Simulation summary

## Fe2TiSi in P4/mmm, tetragonal
r2SCAN results
resistivity × MFP, worst axis: 372 ×10⁻¹⁶ Ω m²